Simulation summary

compound & symmetry & system & theory & remark & result \\
\hline
CoPt3Ni2Si3 & I-4m2 & - & AM05 & doubtful: it includes the strain energy of another functional's geometry & enthalpy of formation -0.16 eV per atom \\
ScTeCl & - & 2D sheet, uniaxially strained by -1% along a shortest lattice vector & r²SCAN+rVV10 & - & electron affinity 4.94 eV \\
SnGe2Te3 & I4/mmm & at 3 GPa & r2SCAN meta-GGA & - & computed bandgap 0.00 eV \\
Ba3CaTa2O9 & P-3m1 & - & DFT (PBEsol) & - & computed lowest direct bandgap 3.383 eV \\